At the DFT-PBEsol level, substitutional iron on the aluminum site in w-aluminium nitride (charge state 0, 5 unpaired spins) shows a d_Fe–N (3 nearest N) of 1.95 Å, a harmonic iron–nitrogen stretch constant for the 3 closest nitrogen atoms of 8.3 eV/Å², an interatomic distance r(Fe–N) to the 4th closest N atom of 1.96 Å and a Fe–N stretching force constant for the 4th nearest N atom of 7.2 eV/Å².